Task: estimate the optB88-vdW//r2SCAN+rVV10 result for the reaction HfCl4 → HfCl3* + Cl* at a full inhibitor layer of (dimethylamino)trimethylsilane (bound by SiMe3(NMe2) → SiC5H14N* + ½ H2; 1.9 per nm²) on bare Cu(110) surface (surface cell area 1.08 nm²) (remark: not checked against measurements; a product has no bond to the surface, and might desorb; the inhibitors move aside, over an unknown barrier).
Answer: reaction energy to the adsorbed products, relative to the separated reactants -0.96 eV

Task: estimate the optB88-vdW//r2SCAN+rVV10 result for the reaction C4H7O2* + H2 → nPrCOOH + H* at a full inhibitor layer of butanoic acid (bound by nPrCOOH + OH* → C4H7O2* + H2O; 3.4 per nm²) on amorphous SiO2 film surface with an areal OH density of 4.1/nm² (surface cell area 1.45 nm²) (remark: r2SCAN+rVV10 missed its lab check on layers' densities and losses; one patch of a glass that a learned potential made; the slab has a lower form).
Answer: reaction energy to the adsorbed products, relative to the separated reactants 0.53 eV, E(separated products) − E(separated reactants) 1.63 eV and product desorption energy 1.10 eV

Task: estimate the optB88-vdW//r2SCAN+rVV10 result for the reaction [C4H9S]* + Hf(NMe2)4 → NMe2* + [C4H9S]Hf(NMe2)3 (Hf(NMe2)4 = tetrakis(dimethylamido)hafnium) at a full inhibitor layer of butanethiol (bound by BuSH → C4H9S* + H*; 0.8 per nm²) on clean a-HfO2 surface (surface cell area 1.19 nm²) (remark: not checked against measurements; in the adsorbed product the ligand only bridges to the surface; one patch of a glass that a learned potential made).
Answer: reaction energy to the adsorbed products, relative to the separated reactants -1.17 eV

Task: estimate the optB88-vdW//r2SCAN+rVV10 result for the reaction [C6H5N]H* + Ta(NtBu)(NMe2)3 → [C6H5N]Ta(NtBu)(NMe2)2* + HNMe2 (Ta(NtBu)(NMe2)3 = (tert-butylimido)tris(dimethylamido)tantalum) at a full inhibitor layer of aniline (bound by aniline → C6H6N* + ½ H2; 2.7 per nm²), less one molecule per cell, on bare W(110) surface (surface cell area 1.48 nm²) (remark: not checked against measurements).
Answer: reaction energy to the adsorbed products, relative to the separated reactants -1.33 eV and E(separated products) − E(separated reactants) -0.91 eV

Task: estimate the rev-vdW-DF2//r2SCAN+rVV10 result for the reaction PH2(tBu) → PH(tBu)* + H* (PH2(tBu) = (tert-butyl)phosphine) on Ge(100)-p(2×2) (bare surface, buckled dimers) (surface cell area 1.28 nm²) (remark: not checked against measurements).
Answer: reaction energy to the adsorbed products, relative to the separated reactants -1.35 eV

Q: What does r2SCAN+rVV10 give for the reaction Ru(tmm)(CO)3 → Ru(tmm)(CO)2* + CO* (Ru(tmm)(CO)3 = tricarbonyl(trimethylenemethane)ruthenium) at a full inhibitor layer of iodoethane (bound by EtI → C2H5* + I*; 1.7 per nm²) on bare TiN(100) surface (surface cell area 1.78 nm²) (remark: not checked against measurements)?
A: The reaction energy to the adsorbed products, relative to the separated reactants is -1.41 eV.

Q: What does RPBE//r2SCAN+rVV10 give for the reaction HfCpCl3 → Hf(C5H5)Cl2* + Cl* (HfCpCl3 = trichloro(cyclopentadienyl)hafnium) on bare c-TaN(100) (distorted) (surface cell area 1.54 nm²) (remark: not checked against measurements; a structure isn't fully relaxed; its electronic state is in doubt; the ideal slab's distortion is peculiar to this cell)?
A: The ΔE, separated reactants → adsorbed products, annealed surface is -0.89 eV.

Task: estimate the HSE06-D3(BJ)//r2SCAN+rVV10 result for the reaction O-[C3H9Si]* + MoCl5 → O-MoCl4* + [C3H9Si]Cl at a full inhibitor layer of (dimethylamino)trimethylsilane (bound by SiMe3(NMe2) + H* → SiC3H9* + C2H7N; 2.7 per nm²), less one molecule per cell, on amorphous MoO3 with an OH density of 4.1 nm⁻², as a model of native Mo oxide (surface cell area 1.46 nm²) (remark: not checked against measurements; a product has no bond to the surface, and might desorb; a surface atom is drawn up, over an unknown barrier; its electronic state is in doubt; may be too low, as electrons probably enter the slab's coarsely sampled conduction band; one patch of a glass that a learned potential made; other bonds change too).
Answer: reaction energy to the adsorbed products, relative to the separated reactants -0.33 eV and E(separated products) − E(separated reactants) 0.37 eV

Task: estimate the r2SCAN+rVV10 result for the reaction MoCl5 → MoCl4* + Cl* at a full inhibitor layer of ethanol (bound by EtOH + OH* → C2H5O* + H2O; 4.5 per nm²), less one molecule per cell, on hydroxylated m-ZrO2(-111) with 4.5 bridging OH/nm² (surface cell area 1.33 nm²) (remark: not checked against measurements; in the adsorbed product the ligand only bridges to the surface; other bonds change too).
Answer: reaction energy to the adsorbed products, relative to the separated reactants -2.75 eV

Q: What does optB88-vdW//r2SCAN+rVV10 give for the reaction Ru(EtCp)2 → C14H17Ru* + H* (by C-H scission; Ru(EtCp)2 = bis(ethylcyclopentadienyl)ruthenium) at a full inhibitor layer of imidazole (bound by imidazole → C3H3N2* + ½ H2; 4.4 per nm²) on bare Ru(0001) surface (surface cell area 1.57 nm²) (remark: not checked against measurements; the inhibitors move aside, over an unknown barrier)?
A: The reaction energy to the adsorbed products, relative to the separated reactants is 0.66 eV.

Q: What does r2SCAN+rVV10 give for the reaction C2H5O* → C2H4O + H* at a full inhibitor layer of ethanol (bound by EtOH → C2H5O* + H*; 5.1 per nm²) on bare C54-TiSi2(001) (1.57 nm² cell) (remark: this method missed its lab check on layers' densities and losses; the slab has a lower form)?
A: The ΔEr (products adsorbed on the surface) is 1.56 eV, the ΔE_rxn (separated products) is 2.40 eV and the product desorption energy is 0.83 eV.

Q: What does r2SCAN+rVV10 give for the reaction N-H* + Ru(tmm)(CO)3 → N-Ru(CO)3(tmm·H)* (Ru(tmm)(CO)3 = tricarbonyl(trimethylenemethane)ruthenium) on Si(100)-(2×1), with one NH2 and one H on each dimer, and every NH2 on the same side of the row (1.18 nm² cell) (remark: not checked against measurements)?
A: The reaction energy to the adsorbed products, relative to the separated reactants is 0.00 eV.